Q: What does DFT-r2SCAN give for Fe at the coincidence interface of Mo(110) with bcc Ta(110) (most stable site, one solute atom per 0.63 nm², matched at 9:8 surface cells, rotated by 19.5°, Ta strained by 1.1% and 1.1%) (remark: an idealized interface, with no sites tried inside the Ta; an atom of the conductor has entered the other material)?
A: The shortest Fe-Mo distance from the solute is 2.48 Å, the shortest Fe-Ta distance from the solute is 2.56 Å, the Bader charge of the Fe solute is -0.75 e, the Hirshfeld magnetic moment of the Fe solute is 1.84 μ_B and the V_Vor(Fe solute) is 14.7 Å^3.